Calculated properties

Calculations on Zr(MeCp)2 adsorbed on Al-terminated D023-ZrAl3(110) with rev-vdW-DF2 yield a closest Zr(ads)–Al(surf) contact of 2.85 Å, a closest C(ads)–Al(surf) contact of 2.27 Å, a d_max(C-C) within the adsorbate of 1.50 Å and a max. Zr-C bond length (adsorbate) of 2.89 Å.